{"formula": "SnBiCl5", "sg": "P-1", "xc": "r2SCAN+rVV10", "mass density [g cm⁻³]": 4.59, "E_hull (compound itself excluded from the hull) [meV atom⁻¹]": 0, "cohesive energy (E_coh) [eV/atom]": 3.02}
{"formula": "Pt2Mn", "sg": "I4/mmm", "xc": "DFT-r2SCAN", "mass density [g cm⁻³]": 16.62, "E_hull (compound itself excluded from the hull) [meV atom⁻¹]": 52, "cohesive energy (E_coh) [eV/atom]": 5.41, "DOS at the Fermi level [per eV per atom]": 0.64}
{"formula": "PdGaS3", "sg": "Pnma", "xc": "r2SCAN+rVV10", "mass density [g cm⁻³]": 4.45, "E_hull (compound itself excluded from the hull) [meV atom⁻¹]": 40, "cohesive energy (E_coh) [eV/atom]": 3.91}
{"formula": "RhMn2Ti", "sg": "I4/mmm", "xc": "DFT-r2SCAN", "mass density [g cm⁻³]": 7.54, "E_hull (compound itself excluded from the hull) [meV atom⁻¹]": 94, "cohesive energy (E_coh) [eV/atom]": 4.51, "DOS at the Fermi level [per eV per atom]": 0.75}
{"formula": "Zn3Hf", "sg": "Cmcm", "xc": "DFT-r2SCAN", "mass density [g cm⁻³]": 9.91, "E_hull (compound itself excluded from the hull) [meV atom⁻¹]": 5, "cohesive energy (E_coh) [eV/atom]": 2.93, "DOS at the Fermi level [per eV per atom]": 0.34}
{"formula": "BiMn4As2", "sg": "R-3m", "xc": "DFT-r2SCAN", "mass density [g cm⁻³]": 6.86, "cohesive energy (E_coh) [eV/atom]": 3.27, "DOS at the Fermi level [per eV per atom]": 0.25}
{"formula": "La3CuO5", "sg": "P21/m", "xc": "DFT-r2SCAN", "mass density [g cm⁻³]": 6.11, "E_hull (compound itself excluded from the hull) [meV atom⁻¹]": 34, "cohesive energy (E_coh) [eV/atom]": 6.45}
{"formula": "Fe22Ni7O40", "sg": "C2", "xc": "r2SCAN+U", "mass density [g cm⁻³]": 5.19, "E_hull (compound itself excluded from the hull) [meV atom⁻¹]": 16}
{"formula": "NiCuYS4", "sg": "Cm", "xc": "r2SCAN+rVV10", "mass density [g cm⁻³]": 4.27, "E_hull (compound itself excluded from the hull) [meV atom⁻¹]": 123, "cohesive energy (E_coh) [eV/atom]": 4.68, "DOS at the Fermi level [per eV per atom]": 0.27}
{"formula": "ZrPtAg2O5", "sg": "P21/c", "xc": "DFT-r2SCAN", "mass density [g cm⁻³]": 8.49, "E_hull (compound itself excluded from the hull) [meV atom⁻¹]": 178, "cohesive energy (E_coh) [eV/atom]": 4.81, "DOS at the Fermi level [per eV per atom]": 0.20}
{"formula": "Al4Pt7Y", "sg": "Immm", "case": "non-spin-polarized", "xc": "DFT-r2SCAN", "mass density [g cm⁻³]": 14.09, "cohesive energy (E_coh) [eV/atom]": 5.94, "DOS at the Fermi level [per eV per atom]": 0.323}
{"formula": "LaVF7", "sg": "P212121", "xc": "r2SCAN+U+rVV10", "mass density [g cm⁻³]": 3.97, "E_hull (compound itself excluded from the hull) [meV atom⁻¹]": 13}
{"formula": "InMoN2", "sg": "P63/mmc", "xc": "DFT-r2SCAN", "mass density [g cm⁻³]": 8.35, "E_hull (compound itself excluded from the hull) [meV atom⁻¹]": 290, "cohesive energy (E_coh) [eV/atom]": 4.48, "DOS at the Fermi level [per eV per atom]": 0.41}
{"formula": "La2MgPtSe5", "sg": "P21", "xc": "r2SCAN+rVV10", "mass density [g cm⁻³]": 6.78, "E_hull (compound itself excluded from the hull) [meV atom⁻¹]": 45, "cohesive energy (E_coh) [eV/atom]": 5.00}
{"formula": "WRh3O8", "sg": "P2", "xc": "DFT-PBEsol", "mass density [g cm⁻³]": 8.26, "E_hull (compound itself excluded from the hull) [meV atom⁻¹]": 41, "DOS at the Fermi level [per eV per atom]": 0.45}
{"formula": "post-perovskite MgGeO3", "observed": "MgGeO3 (ilmenite, R-3): density 4.97 g/cm³", "xc": "DFT-r2SCAN", "mass density [g cm⁻³]": 5.29, "E_hull (compound itself excluded from the hull) [meV atom⁻¹]": 140, "cohesive energy (E_coh) [eV/atom]": 5.03}
{"formula": "Ti3Na2N4", "sg": "P-3m1", "xc": "DFT-r2SCAN", "mass density [g cm⁻³]": 3.74, "E_hull (compound itself excluded from the hull) [meV atom⁻¹]": 46, "cohesive energy (E_coh) [eV/atom]": 5.31, "DOS at the Fermi level [per eV per atom]": 0.32}
{"formula": "Mo2Cr2Te5", "sg": "P-1", "xc": "r2SCAN+rVV10", "mass density [g cm⁻³]": 6.98, "E_hull (compound itself excluded from the hull) [meV atom⁻¹]": 43, "cohesive energy (E_coh) [eV/atom]": 3.88, "DOS at the Fermi level [per eV per atom]": 0.42}
{"formula": "Bi5Sn3Sc", "sg": "P3m1", "xc": "r2SCAN+rVV10", "mass density [g cm⁻³]": 7.91, "E_hull (compound itself excluded from the hull) [meV atom⁻¹]": 95, "cohesive energy (E_coh) [eV/atom]": 3.14, "DOS at the Fermi level [per eV per atom]": 0.33}
{"formula": "Ta10Si3Bi6", "sg": "C2", "case": "non-spin-polarized", "xc": "r2SCAN+rVV10", "mass density [g cm⁻³]": 12.03, "cohesive energy (E_coh) [eV/atom]": 6.19, "DOS at the Fermi level [per eV per atom]": 0.457}
{"formula": "TaTiAlN4", "sg": "Pnma", "xc": "DFT-r2SCAN", "mass density [g cm⁻³]": 6.78, "E_hull (compound itself excluded from the hull) [meV atom⁻¹]": 148, "cohesive energy (E_coh) [eV/atom]": 6.43}
{"formula": "AuGaZrO4", "sg": "C2/c", "xc": "DFT-r2SCAN", "mass density [g cm⁻³]": 7.52, "cohesive energy (E_coh) [eV/atom]": 5.58}
{"formula": "Ga2TaSe5", "sg": "P1", "xc": "r2SCAN+rVV10", "mass density [g cm⁻³]": 6.20, "E_hull (compound itself excluded from the hull) [meV atom⁻¹]": 40, "cohesive energy (E_coh) [eV/atom]": 4.23, "DOS at the Fermi level [per eV per atom]": 0.13}
{"formula": "GeMoO5", "sg": "C2/c", "case": "non-spin-polarized", "xc": "r2SCAN+rVV10", "mass density [g cm⁻³]": 4.44, "cohesive energy (E_coh) [eV/atom]": 5.33}